## ScNi2Ga7 (I4/mmm, No. 139), fixed ScPt2Ga7 cell
r2SCAN results
mean NN distance: 2.574 Å
average Ni-site bond length (8 nearest neighbors): 2.519 Å

## CuTi4Al5 (P4/mmm, No. 123), +0.75% shear deformation between [001] and [110]
r2SCAN results
mean NN distance: 2.737 Å
d_min(Al–first shell): 2.556 Å
longest center-to-vertex distance in the Al coordination polyhedron: 2.861 Å

## CdI2-type SiS2, +2.25% shear deformation between [0001] and [11-20]
HSE06+D3 results
mean NN distance: 2.287 Å
d_min(S–first shell): 2.287 Å
longest center-to-vertex distance in the S coordination polyhedron: 2.289 Å

## Sn3SeSTe (C2/c), on the lattice of Pb3SeSTe
r2SCAN results
mean NN distance: 2.923 Å
average Sn-site bond length (6 nearest neighbors): 3.130 Å

## AuAgPd6In4 (P3m1), on the lattice of AuAgCu6In4
r2SCAN results
mean NN distance: 2.686 Å
mean distance between the Pd site and its first-shell neighbors: 2.887 Å

## HfTiGe2O8 (C2/m, No. 12), fixed HfSnGe2O8 cell
r2SCAN results
mean NN distance: 1.949 Å
average Ti-site bond length (6 nearest neighbors): 1.986 Å

## Ir5Al (P4/mmm, No. 123), fixed Au5Al cell
PBEsol results
mean NN distance: 2.703 Å
average Ir-site bond length (10 nearest neighbors): 2.806 Å

## alpha-CF4 (C2/c, No. 15), under 4 GPa
HSE06+D3 results
mean NN distance: 1.322 Å
d_min(F–first shell): 1.322 Å
longest center-to-vertex distance in the F coordination polyhedron: 1.322 Å

## Pd2Pt4Ge3 (Amm2), +2% uniaxial strain along [010], other dimensions held
r2SCAN results
mean NN distance: 2.506 Å
d_min(Ge–first shell): 2.448 Å
longest center-to-vertex distance in the Ge coordination polyhedron: 2.882 Å

## InBAs2 (P3m1, No. 156), fixed InBP2 cell
r2SCAN results
mean NN distance: 2.196 Å
mean distance between the As site and its first-shell neighbors: 2.243 Å

## VFe4AlSi2 (R3m, No. 160), under uniaxial strain of -2.4% in the [0001] direction, other dimensions fixed
r2SCAN results
mean NN distance: 2.315 Å
d_min(Fe–first shell): 2.269 Å
longest center-to-vertex distance in the Fe coordination polyhedron: 2.809 Å

## Nb2Pd3Ag (P4mm, No. 99), fixed Hf2Pd3Ag cell
r2SCAN results
mean NN distance: 2.794 Å
average Nb-site bond length (10 nearest neighbors): 2.842 Å

## Rb4WO5 (I4, No. 79), fixed Cs4WO5 cell
HSE06 results
mean NN distance: 2.224 Å
average Rb-site bond length (5 nearest neighbors): 2.999 Å

## Ga3Al3As2Sb4 (P3m1, No. 156), -2.4% biaxial strain in (10-10), no Poisson relaxation
r2SCAN results
mean NN distance: 2.523 Å
d_min(As–first shell): 2.424 Å
longest center-to-vertex distance in the As coordination polyhedron: 2.536 Å

## Cu2GaAlSe4 (Aem2, No. 39), fixed Cu2InAlSe4 cell
r2SCAN results
mean NN distance: 2.424 Å
average Ga-site bond length (4 nearest neighbors): 2.490 Å

## BaFeSbO6 (P312, No. 149), fixed BaRuSbO6 cell
r2SCAN results
mean NN distance: 2.000 Å
average Fe-site bond length (6 nearest neighbors): 1.891 Å

## YSc2In2N5 (R3m, No. 160), under uniaxial strain of +2.25% in the [0001] direction, other dimensions fixed
r2SCAN results
mean NN distance: 2.321 Å
d_min(Sc–first shell): 2.284 Å
longest center-to-vertex distance in the Sc coordination polyhedron: 2.330 Å

## Sc5SnS4 (I4/m), on the lattice of Sc5SnSe4
r2SCAN results
mean NN distance: 2.711 Å
average S-site bond length (6 nearest neighbors): 2.767 Å

## MgHg2SSe2 (P3m1, No. 156), fixed MgCd2SSe2 cell
r2SCAN results
mean NN distance: 2.736 Å
average Hg-site bond length (6 nearest neighbors): 2.819 Å

## GaPdMn2N (P4/mmm, No. 123), fixed FePdMn2N cell
PBEsol results
mean NN distance: 2.061 Å
average Ga-site bond length (2 nearest neighbors): 1.878 Å

## 1T-NbSe2, +3% shear deformation between [0001] and [11-20]
r2SCAN+D3(BJ) results
mean NN distance: 2.595 Å
d_min(Nb–first shell): 2.595 Å
longest center-to-vertex distance in the Nb coordination polyhedron: 2.600 Å

## MgTaPd2 (Cmmm, No. 65), fixed MgZrPd2 cell
r2SCAN results
mean NN distance: 2.794 Å
average Ta-site bond length (14 nearest neighbors): 2.993 Å

## BaSe2Mo2O11 (Cmc21, No. 36), +2.25% biaxial strain in (010), no Poisson relaxation
PBEsol results
mean NN distance: 1.803 Å
d_min(Mo–first shell): 1.721 Å
longest center-to-vertex distance in the Mo coordination polyhedron: 2.231 Å

## Ti2ZnN MAX phase, +2% biaxial strain in (0001), no Poisson relaxation
r2SCAN results
mean NN distance: 2.279 Å
d_min(N–first shell): 2.093 Å
longest center-to-vertex distance in the N coordination polyhedron: 2.093 Å